We ran r²SCAN+D3(BJ) on ReSeTe (Pm) and found that its average distance from the Re site to its 6 nearest neighbors is 2.622 angstrom.
When LiReCl6 (C2/m) is calculated with rVV10, the average distance from the Re site to its 6 nearest neighbors is 2.347 angstrom.